[ΔSCF with r2SCAN] strained hexagonal BN (ε = (−1, −1)%) with C impurities at (0,-1), (1,-1) and (1,1) on the boron sublattice and at (0,-2), (0,0) and (1,0) on the nitrogen sublattice: E_triplet − E_GS = 1.53 eV